Simulation summary

Formula  System  Theory  Remark  Log10 of the uptake rate on Cu(111) over that on SiO2 (150 °C)  Log10 of the uptake rate on Cu(111) over that on SiO2 (250 °C)
clean Cu(111) vs. amorphous SiO2 with 4.1 OH/nm²  initial uptake of (cyclopentadienyl)tris(dimethylamido)hafnium after the inhibitor (dimethylamino)trimethylsilane (100 Pa; a layer with a one-molecule gap in each cell wherever it stays), precursor at 10 Pa  transition-state theory on optB88-vdW//r2SCAN+rVV10 (no better than guessing on published processes)  r2SCAN+rVV10 missed its lab check on sticking probabilities; first steps on ideal surfaces, not a film's selectivity; one patch of a glass that a learned potential made; the slab has a lower form; this approach missed its lab check on selectivity; uptake on Cu(111) may be too high; uptake on SiO2 is rough  -0.1  -0.2